Computed values

HSE06 on r2SCAN geometries predicts that interstitial Mo in amorphous Nb2O5 (q = +6, mean over supercells) (remark: not checked against measurements; a learned potential made the glass; a saddle is unconfirmed; a lower path may be missing) has a migration energy barrier to a distance of 10 Å, referenced to the lowest site of 4.59 eV.

HSE06 on r2SCAN+rVV10 geometries predicts that P42/nmc tetragonal HfO2 containing 6.25% gadolinium and 6.25% niobium on the metal sites (zero stress, one Hf28Gd2Nb2O64 special quasirandom structure (SQS)) (remark: the same calculation in r2SCAN+rVV10 missed its lab check; the tetragonal cell is distorted, and is tetragonal only on average) has a ΔE vs. Pca2_1 of 40.2 meV per formula unit.

rev-vdW-DF2 gives the reaction Ti(HN(CH3)2)(NH2)(Cp)* → Ti(NH2)(Cp)* + HN(CH3)2* on N/Ti-terminated TiN(100) a Ti-N separation at the saddle point for the dissociating bond of 3.20 Å, a ν‡ (magnitude of the imaginary frequency, fixed slab) of 67 cm⁻¹, a net charge on the adsorbate at the saddle point (Bader partitioning) of 0.15 e and a zero-point energy correction to the forward activation energy of -0.06 eV.

HSE06 ΔSCF on r2SCAN+rVV10 geometries gives an F atom (in a molecule with no bond to the surface; bonded to C; one of 6 alike) of intact adsorbed hexafluoroacetylacetone (enol) on amorphous SiO2 with 4.1 Si-CH3 per nm² (coverage 0.69 per nm²) (remark: its lab check passed, but had no case like this; one small patch, and a learned potential made the glass; at best metastable, as a reacted form is lower) a F 1s BE (vs. E_vac of the adsorbate-free surface, one-point calibration to experiment) of 693.42 eV.